DFT results

| compound | symmetry | method | remark | maximum zone-center phonon frequency (no LO-TO splitting) [1/cm] |
|---|---|---|---|---|
| O5Y2Zr | #63 | DFT-r2SCAN | without LO-TO splitting | 704 |